Calculated properties

compound, symmetry, system, theory, result
Fe3Co5, "Pmm2, no. 25", -, r2SCAN, magnetic moment 2.25 μB per atom
CdI2-type PtSe2, -, -1% [1-100] uniaxial strain, PBE+D3(BJ), lowest optical phonon at the zone centre (negative if imaginary) 158.2 cm⁻¹
SnTe5, Cmcm, -, PBE+D3(BJ), formation energy 0.05 eV per atom
CSi3, "P3m1, no. 156", -, GFN1-xTB (tight binding), bulk modulus 115 GPa